Within r2SCAN, Ba₅In₄Te₄S₇(010) (No. 44) is found to have a γ_surf of 0.20 J/m^2.
Within r2SCAN, the (211) surface of ScNi27Si26 (Pm-3m) (no spin) (remark: perhaps lowered by a distortion) is found to have a γ_surf of 0.65 J/m^2.
Within r2SCAN, the (001) surface of Mg2Zr (I4/mmm) is found to have a γ_surf of 0.74 J/m^2.
Within r2SCAN, the (110) surface of Fe2Co3 (I4/mmm) is found to have a γ_surf of 2.68 J/m^2.
ZrPt₂In₇(116) (No. 139) was studied in r2SCAN, where its γ_surf equals 0.86 J/m^2.
Within r²SCAN+rVV10, K₃Ag₃As₂(0001) (No. 166) is found to have a γ_surf of 0.36 J/m^2.
La₆Ge₂SbTe₃(112̄) (No. 12) was studied in r²SCAN+rVV10, where its γ_surf equals 0.69 J/m^2.
Within r²SCAN+rVV10, Cu₂ZnSiTe₂Se₂(101) (No. 5) is found to have a γ_surf of 0.54 J/m^2.
Within r²SCAN+rVV10, Sb₃Te(112) (No. 63) is found to have a γ_surf of 0.34 J/m^2.
Within PBEsol, W₂Si(012) (No. 70) is found to have a γ_surf of 2.92 J/m^2.
Within r2SCAN, Sc₆Te₂Se(101) (No. 12) is found to have a γ_surf of 0.91 J/m^2.
Within r²SCAN+rVV10, the (001) surface of Sr2BeO3 (C2/c) (remark: may be polar) is found to have a γ_surf of 1.69 J/m^2.